First-principles data

Task: estimate the r2SCAN+D3(BJ) result for β-Mn-type Mo$_{3}$Al$_{2}$C.
Answer: density of states within about 0.4 eV of the Fermi energy 0.617 states/eV per atom